L12 Pd3Sn (Pm-3m); CAM-B3LYP (remark: doubtful); calculated widest gap near the Fermi level: 1.379 eV; calculated gap between filled and empty levels: 1.379 eV
Zn3Se2Te (Cc), (010) face, 12.3 Å film; DFT (r2SCAN); ionization energy: 5.74 eV
BiAu4Pd4 (I4/mmm); DFT (r2SCAN); energy of formation: -0.12 eV/atom
Ga2CuSc2 (C2/m), neutral copper antisite on the scandium site (10-fold site), 30-atom cell; DFT (r2SCAN); density of states within about 0.4 eV of the Fermi level: 0.535 states/eV per atom
Au3Ag2Zn2 (C2/m), (001) surface, 12.6 Å film; MACE-MPA-0 (machine-learned potential); surface energy: 0.89 J/m2
CsCNSe (Pnma), (100) face, 4.0 Å film; DFT (PBEsol); ionization energy: 5.68 eV
BiLa4AsSe2 (P2/m), neutral selenium vacancy (site 1 of 2), 32-atom cell; hybrid DFT (HSE06); density of states within about 0.4 eV of the Fermi level: 0.400 states/eV per atom
RhIr2 (P-3m1), (0001) face, 13.2 Å film; HISS (remark: doubtful); work function: 5.54 eV
kagome-staircase V2Ni3O8, niobium-on-vanadium substitution, 1 in 4; PBEsol+DMFT; largest lasting moment of a d shell in the paramagnet: 1.837 μB; largest instantaneous moment of a d shell: 1.885 μB
ScLuY2O6 (P-6m2), (11-20) face, 7.2 Å film; HSEsol+SOC (remark: doubtful: it includes the strain energy of another functional's geometry); surface energy: 1.35 J/m2
SnZnRh (F-43m), (110) face, 6.4 Å film; PET-OMAD-S (machine-learned potential); surface energy: 1.11 J/m2
CoAsO4 (C2/m), two-dimensional structure, 1 layer; rVV10; ionization energy: 7.37 eV
Y6As5Bi (C2/m), (010) face, 18.6 Å film; DFT (r2SCAN); work function: 3.69 eV
ordered Hg0.5Zn0.5S (Pmc21); DFT (PBEsol); lowest optical phonon at the zone centre (negative if imaginary): 26.60 cm⁻¹
Zn2AuCaGe (I4mm); revTPSS; density of states within about 0.4 eV of the Fermi level: 0.331 states/eV per atom
NbTi2Te2Se4 (C2/m); MS-PBEl; density of states within about 0.4 eV of the Fermi level: 0.480 states/eV per atom